MgAu₂Al in #8; vdW-DF3-opt1; density of electronic states g(E) within roughly 0.2 eV on either side of the Fermi level: 0.232 states/eV per atom; mean Fermi speed: 10.43 10⁵ m/s
Al₄N₃Sb in #6; LDA; density of electronic states g(E) within roughly 0.2 eV on either side of the Fermi level: 0.201 states/eV per atom
Hf₂C in #166; HSEsol; density of electronic states g(E) within roughly 0.2 eV on either side of the Fermi level: 0.477 states/eV per atom; mean Fermi speed: 4.703 10⁵ m/s
CaY₃ in #123; HSE06; density of electronic states g(E) within roughly 0.2 eV on either side of the Fermi level: 1.279 states/eV per atom; mean Fermi speed: 2.236 10⁵ m/s
Hf₂TiSe₄Te₂ in #156, +6.75% shear strain between [11-20] and [0001]; rVV10; density of electronic states g(E) within roughly 0.2 eV on either side of the Fermi level: 0.277 states/eV per atom; strain energy: 4.148 meV atom⁻¹; tangential stress: 0.723 GPa
TiSnPtTe₆ in #156; rVV10; density of electronic states g(E) within roughly 0.2 eV on either side of the Fermi level: 0.641 states/eV per atom; polycrystalline shear modulus in the Voigt-Reuss-Hill approximation: 13.16 GPa; isotropic Young's modulus in the Voigt–Reuss–Hill (VRH) scheme: 35.49 GPa; elastic stiffness constant C11: 77.55 GPa; elastic stiffness constant C12: 32.89 GPa; elastic stiffness constant C13: 24.94 GPa
MgYPdAg in #216; LAK; density of electronic states g(E) within roughly 0.2 eV on either side of the Fermi level: 0.649 states/eV per atom; mean Fermi speed: 6.028 10⁵ m/s
Zr₃AgZn₂ in #123, +1.6% biaxial strain in the (001) plane, other dimensions held; PBEsol; density of electronic states g(E) within roughly 0.2 eV on either side of the Fermi level: 0.679 states/eV per atom; strain energy: 6.856 meV atom⁻¹; average in-plane stress (σxx + σyy)/2 (tensile > 0): 3.584 GPa
TaWPd₂ in #99; vdW-DF3-opt1; density of electronic states g(E) within roughly 0.2 eV on either side of the Fermi level: 1.113 states/eV per atom; mean Fermi speed: 2.695 10⁵ m/s
Pt₃Te₂ in #155; LDA; density of electronic states g(E) within roughly 0.2 eV on either side of the Fermi level: 0.313 states/eV per atom
Co₂PdPt₅ in #139, +1.2% uniaxial strain along [001]; r²SCAN; density of electronic states g(E) within roughly 0.2 eV on either side of the Fermi level: 0.776 states/eV per atom; near-EF spin polarization: -19.94 %; largest local magnetic moment (spin contribution): 2.281 μ_B; uniaxial stress σ (positive in tension): 2.308 GPa
La4Ag3Zn in P4/mmm, at 8 GPa; LDA; density of electronic states g(E) within roughly 0.2 eV on either side of the Fermi level: 1.006 states/eV per atom
TaRu₃Ge₂ in #123, -1.6% uniaxial strain along [001]; r²SCAN; density of electronic states g(E) within roughly 0.2 eV on either side of the Fermi level: 0.514 states/eV per atom; uniaxial stress σ (positive in tension): -3.832 GPa
YPd₇ in #225; PBEsol; density of electronic states g(E) within roughly 0.2 eV on either side of the Fermi level: 1.107 states/eV per atom; polycrystalline shear modulus in the Voigt-Reuss-Hill approximation: 54.47 GPa; isotropic Young's modulus in the Voigt–Reuss–Hill (VRH) scheme: 147.8 GPa; elastic stiffness constant C11: 209.8 GPa; elastic stiffness constant C12: 151.9 GPa; elastic stiffness constant C44: 83.02 GPa
ScTiCu₂ in #51; HSE06; density of electronic states g(E) within roughly 0.2 eV on either side of the Fermi level: 0.497 states/eV per atom; near-EF spin polarization: -10.06 %; largest local magnetic moment (spin contribution): 0.702 μ_B
TaAl₂ in #65; r²SCAN; density of electronic states g(E) within roughly 0.2 eV on either side of the Fermi level: 0.418 states/eV per atom
Ta₂Se₃ in #11, -1% biaxial strain in the (010) plane; r²SCAN; density of electronic states g(E) within roughly 0.2 eV on either side of the Fermi level: 0.392 states/eV per atom; strain energy: 1.904 meV atom⁻¹; average in-plane stress (σxx + σyy)/2 (tensile > 0): -1.525 GPa
ZrCuAg₂ in #119, on the lattice of ZrAuAg2; r2SCAN-L; density of electronic states g(E) within roughly 0.2 eV on either side of the Fermi level: 0.752 states/eV per atom; mean Fermi speed: 3.678 10⁵ m/s
Hf₃TiN₄ in #65; LDA; density of electronic states g(E) within roughly 0.2 eV on either side of the Fermi level: 0.354 states/eV per atom
Ti₄Zr in #87; r²SCAN; density of electronic states g(E) within roughly 0.2 eV on either side of the Fermi level: 1.347 states/eV per atom; free-carrier plasma energy averaged over all directions: 3.137 eV; intraband plasma energy for polarisation parallel to the basal plane: 3.361 eV; intraband plasma frequency ωp (E ∥ c): 2.631 eV; bulk resistivity × MFP, directional mean: 15.21 10⁻¹⁶ Ω m²; ρλ figure of merit for basal-plane transport: 13.80 10⁻¹⁶ Ω m²
AuIn₂Ag₂Sb in #166; LDA (VWN); density of electronic states g(E) within roughly 0.2 eV on either side of the Fermi level: 0.352 states/eV per atom
Ba₄AuZn in #123, on the lattice of Ba4CuZn; r²SCAN; density of electronic states g(E) within roughly 0.2 eV on either side of the Fermi level: 1.054 states/eV per atom
Ag4Pt2InAl in P-6m2; r²SCAN (remark: doubtful); density of electronic states g(E) within roughly 0.2 eV on either side of the Fermi level: 0.402 states/eV per atom
Nb₃CrMo₄ in #123, on the lattice of Nb3TiMo4; r²SCAN; density of electronic states g(E) within roughly 0.2 eV on either side of the Fermi level: 0.541 states/eV per atom
Ca2BiSb2 in Immm; HSE06; density of electronic states g(E) within roughly 0.2 eV on either side of the Fermi level: 0.365 states/eV per atom
VPbO₂ in #166, +3% uniaxial strain along [1-100]; HSE06; density of electronic states g(E) within roughly 0.2 eV on either side of the Fermi level: 0.098 states/eV per atom; near-EF spin polarization: 23.64 %; largest local magnetic moment (spin contribution): 1.683 μ_B; uniaxial stress σ (positive in tension): 0.701 GPa
Hf5Zn in P-62m; r²SCAN; density of electronic states g(E) within roughly 0.2 eV on either side of the Fermi level: 0.683 states/eV per atom; polycrystalline shear modulus in the Voigt-Reuss-Hill approximation: 58.73 GPa; isotropic Young's modulus in the Voigt–Reuss–Hill (VRH) scheme: 148.9 GPa; elastic stiffness constant C11: 181.5 GPa; elastic stiffness constant C12: 58.61 GPa; elastic stiffness constant C13: 72.35 GPa
Sc₂Ag₃ in #139, at 5 GPa; mBEEF; density of electronic states g(E) within roughly 0.2 eV on either side of the Fermi level: 0.570 states/eV per atom
Ru₃LiSi₂ in #123; r²SCAN; density of electronic states g(E) within roughly 0.2 eV on either side of the Fermi level: 0.664 states/eV per atom; free-carrier plasma energy averaged over all directions: 6.747 eV; intraband plasma energy for polarisation parallel to the basal plane: 7.651 eV; intraband plasma frequency ωp (E ∥ c): 4.413 eV; bulk resistivity × MFP, directional mean: 7.137 10⁻¹⁶ Ω m²; ρλ figure of merit for basal-plane transport: 5.868 10⁻¹⁶ Ω m²
FeCo₂Ga in #225; LDA; density of electronic states g(E) within roughly 0.2 eV on either side of the Fermi level: 0.500 states/eV per atom; mean Fermi speed: 3.818 10⁵ m/s; near-EF spin polarization: -10.38 %; largest local magnetic moment (spin contribution): 2.584 μ_B
YbPdAu4 in F-43m; LDA (VWN) (remark: doubtful); density of electronic states g(E) within roughly 0.2 eV on either side of the Fermi level: 1.840 states/eV per atom
CuIn₂Cl₄ in #12; r²SCAN; density of electronic states g(E) within roughly 0.2 eV on either side of the Fermi level: 0.397 states/eV per atom